DFT results

formula  functional  remark  adatom–Re bond length (shortest) at the lowest-barrier diffusion transition state [angstrom]  Δz from the clean surface's topmost atom, at the saddle point of the hop with the lowest activation energy [angstrom]  atoms-in-molecules (AIM) charge at the saddle point of the minimum-barrier hop [e]  absolute Hirshfeld spin moment of the adatom at the saddle point of the easiest hop [Bohr magnetons]
one molybdenum adatom on a 1×1 commensurate rhenium overlayer two atomic layers thick on Ru(0001)  r²SCAN+rVV10  the added element's arrangement is assumed  2.35  1.88  0.25  0.00
Mo_1 on Re(0001)  r²SCAN+rVV10  -  2.34  1.83  0.21  0.00